Formula & Symmetry & System & Functional & Remark & Result \\
\hline
Fe7Ni & Im-3m & V_Ni×, Ni-rich conditions & DFT (r2SCAN) & - & formation energy of the unrelaxed defect 2.75 eV; change in total magnetic moment -1.4 μ_B \\
tetragonal lanthanum oxychloride & P4/nmm & V_Cl×, Cl-rich conditions & DFT (r2SCAN) & - & formation energy of the unrelaxed defect 4.69 eV; change in total magnetic moment 1 μ_B \\
Ag3BiSe4 & C2/m & V_Se×, 4h site at (0, 0.24, 0.5), Se-rich conditions & DFT (r2SCAN) & - & formation energy of the unrelaxed defect 1.24 eV; change in total magnetic moment 0.0 μ_B \\
SrZn5 & P6/mmm & V_Zn×, Zn-rich chemical potential, lattice site 2c, frac. coords. [1/3, 2/3, 0] & DFT (r2SCAN) & - & formation energy of the unrelaxed defect 0.90 eV \\
titanyl sulfate & C2/c & V_O×, 8f (0.22, 0.03, 0.67), under oxygen-rich growth conditions & DFT (r2SCAN) & - & formation energy of the unrelaxed defect 3.07 eV; change in total magnetic moment 0.0 μ_B \\
copper & - & V_Cu×, Cu-rich conditions & DFT (r2SCAN) & - & formation energy of the unrelaxed defect 1.19 eV; change in total magnetic moment 0.0 μ_B \\
C4H8N2O3 & P2_1/c & V_H×, lattice site 4e, (x, y, z) = (0.21, 0.75, 0.53), at the H-rich chemical potential & r2SCAN+rVV10 & - & formation energy of the unrelaxed defect 2.25 eV; change in total magnetic moment 1 μ_B \\
YCoGa & Pnma & V_Ga×, Ga-rich conditions & DFT (r2SCAN) & ends as Co on Ga's site beside a vacancy of Co & formation energy of the unrelaxed defect 3.15 eV; change in total magnetic moment 0.9 μ_B \\